Formula  Symmetry  Case  Functional  Remark  Result
orthorhombic TaW₂Mo₂  Fmm2  +0.75% [001]/[100] shear strain  EAM (force field)  -  energy relative to the unstrained structure 0.343 meV/atom; shear stress component 0.908 GPa
rhombohedral ordered Sn₀.₅Ge₀.₅  R3m  (0001) in-plane biaxial strain of +3%  GFN1-xTB (tight binding)  -  energy relative to the unstrained structure 13.31 meV/atom; average in-plane normal stress (+ tensile, − compressive) 2.238 GPa
rhombohedral ordered Ge₀.₇₅Si₀.₂₅  R3̄m  (0001) in-plane biaxial strain of +1%  rev-vdW-DF2  -  energy relative to the unstrained structure 2.243 meV/atom; average in-plane normal stress (+ tensile, − compressive) 1.530 GPa
monoclinic SnWO₅  Cc  uniaxial strain ε = -2% along [010]  r²SCAN  -  energy relative to the unstrained structure 2.308 meV/atom; uniaxial stress σ (positive in tension) -2.804 GPa
GeSi2O6  C222  +2% biaxial strain in the (100) plane  PET-OMat-S (machine-learned potential)  -  energy relative to the unstrained structure 6.251 meV/atom; average in-plane normal stress (+ tensile, − compressive) 3.380 GPa
monoclinic TiCl₄  P2/c  (001) in-plane biaxial strain of -2.4%  PET-MAD-S 1.6+D3(BJ) (machine-learned potential)  -  energy relative to the unstrained structure 2.603 meV/atom; average in-plane normal stress (+ tensile, − compressive) -0.730 GPa
ZnSiO3  R32  -2% uniaxial strain along [0001]  MACE-MPA-0 (machine-learned potential)  -  energy relative to the unstrained structure 4.231 meV/atom; uniaxial stress σ (positive in tension) -7.391 GPa
orthorhombic ordered Mg₀.₅Zn₀.₅O  Pmn2₁  (001) in-plane biaxial strain of -2%  rigid-ion Morse (force field)  -  energy relative to the unstrained structure 4.945 meV/atom; average in-plane normal stress (+ tensile, − compressive) -3.499 GPa
demicheleite-(I) (BiSI)  -  uniaxial strain ε = -1.5% along [010]  PBE+D3(BJ)  -  energy relative to the unstrained structure 0.962 meV/atom; uniaxial stress σ (positive in tension) -0.695 GPa
3C-SiC  F-43m  -0.75% uniaxial strain along [110]  PET-MAD-S 1.6+D3(BJ) (machine-learned potential)  -  energy relative to the unstrained structure 0.818 meV/atom; uniaxial stress σ (positive in tension) -3.353 GPa
monoclinic ordered CdS₀.₂₅Se₀.₂₅Te₀.₅  Pm  uniaxial strain ε = -0.5% along [010]  PBE  -  energy relative to the unstrained structure 0.122 meV/atom; uniaxial stress σ (positive in tension) -0.203 GPa
zinc-blende AlP  F-43m  +1.5% uniaxial strain along [001]  LDA  -  energy relative to the unstrained structure 1.196 meV/atom; uniaxial stress σ (positive in tension) 1.323 GPa
tetragonal Fe₂CoNi  P4mm  uniaxial strain ε = +3% along [110]  MEAM (force field)  -  energy relative to the unstrained structure 4.587 meV/atom; uniaxial stress σ (positive in tension) 4.498 GPa
SnPtS2Se2  Pm  +1.5% biaxial strain in the (001) plane  PET-OMAD-S+D3(BJ) (machine-learned potential)  doubtful: it relaxed to a cell whose proportions differ from the given one's by over 8%  energy relative to the unstrained structure 4.017 meV/atom; average in-plane normal stress (+ tensile, − compressive) 2.141 GPa
orthorhombic YHfC₄  Pmmm  +1% biaxial strain in (001), no Poisson relaxation  PET-OMat-S (machine-learned potential)  -  energy relative to the unstrained structure 3.711 meV/atom; average in-plane normal stress (+ tensile, − compressive) 5.577 GPa
rhombohedral ordered Sn₀.₁Ge₀.₂Si₀.₇  R3m  (0001) in-plane biaxial strain of +0.75%  PBE  -  energy relative to the unstrained structure 1.312 meV/atom; average in-plane normal stress (+ tensile, − compressive) 1.292 GPa
zinc-blende GaAs  F-43m  +1.6% uniaxial strain along [110]  SevenNet-0 (machine-learned potential)  -  energy relative to the unstrained structure 1.340 meV/atom; uniaxial stress σ (positive in tension) 1.129 GPa
tetragonal ordered InP₀.₅As₀.₅  P4̄m2  uniaxial strain ε = -1% along [001]  SevenNet-l3i5+D3(BJ) (machine-learned potential)  -  energy relative to the unstrained structure 0.511 meV/atom; uniaxial stress σ (positive in tension) -0.596 GPa
rhombohedral Bi₃SbSe₃Te₃  R3m  +4.5% [112̄0]/[11̄00] shear strain  PET-MAD-S 1.6+D3(BJ) (machine-learned potential)  -  energy relative to the unstrained structure 4.638 meV/atom; shear stress component 1.059 GPa
TiF2Br2  Cmmm  -1% biaxial strain in the (010) plane  PET-OMAD-S+D3(BJ) (machine-learned potential)  -  energy relative to the unstrained structure 2.473 meV/atom; average in-plane normal stress (+ tensile, − compressive) -1.755 GPa
Ti5SnN6  C2/m  +3% biaxial strain in the (001) plane  PET-MAD-S 1.6 (machine-learned potential)  -  energy relative to the unstrained structure 27.29 meV/atom; average in-plane normal stress (+ tensile, − compressive) 13.89 GPa
trigonal ordered In₀.₅Ga₀.₅Se₀.₇₅Te₀.₂₅  P3m1  -2.4% biaxial strain in (0001), no Poisson relaxation  PBE+D3(BJ)  -  energy relative to the unstrained structure 10.44 meV/atom; average in-plane normal stress (+ tensile, − compressive) -2.458 GPa
L12 PtAu₃  -  uniaxial strain ε = -0.5% along [111]  r²SCAN  -  energy relative to the unstrained structure 0.144 meV/atom; uniaxial stress σ (positive in tension) -0.479 GPa
monoclinic YTaO₄  P2₁  (001) in-plane biaxial strain of +1.6%  PET-OMat-S+D3(BJ) (machine-learned potential)  -  energy relative to the unstrained structure 6.609 meV/atom; average in-plane normal stress (+ tensile, − compressive) 5.447 GPa
trigonal Sn₂PtS₅Se  P3m1  uniaxial strain ε = -0.5% along [0001]  r²SCAN+rVV10  doubtful: it includes the strain energy of another functional's geometry  energy relative to the unstrained structure 1.078 meV/atom
CsRbFe4As4  Cmmm  -2.4% biaxial strain in the (100) plane  LDA  doubtful: it includes the strain energy of another functional's geometry  energy relative to the unstrained structure -12.70 meV/atom
ZrS2  -  sheet, -2% biaxial strain in its plane  SevenNet-0+D3(BJ) (machine-learned potential)  -  energy relative to the unstrained structure 8.138 meV/atom; average in-plane stress (tensile positive) -1.751 N/m
tetragonal Ru₂Si₃  P4̄c2  under uniaxial strain of -4.5% in the [001] direction, other dimensions fixed  PBEsol  doubtful  energy relative to the unstrained structure 34.02 meV/atom
monoclinic ordered Si₀.₅Ge₀.₅  P2/c  (001) in-plane biaxial strain of +1.5%  PET-MAD-S 1.6 (machine-learned potential)  -  energy relative to the unstrained structure 3.991 meV/atom; average in-plane normal stress (+ tensile, − compressive) 2.456 GPa
tetragonal Ba₂TiSnO₆  P4/mmm  under uniaxial strain of +1.5% in the [100] direction, other dimensions fixed  SevenNet-0 (machine-learned potential)  -  energy relative to the unstrained structure 2.353 meV/atom; uniaxial stress σ (positive in tension) 3.531 GPa
sphalerite (ZnS)  -  under uniaxial strain of -2.4% in the [110] direction, other dimensions fixed  Stillinger-Weber (force field)  -  energy relative to the unstrained structure 4.934 meV/atom; uniaxial stress σ (positive in tension) -3.806 GPa
rhombohedral Sb  R3̄m  under uniaxial strain of +1.5% in the [0001] direction, other dimensions fixed  PBEsol  -  energy relative to the unstrained structure 0.464 meV/atom; uniaxial stress σ (positive in tension) 0.743 GPa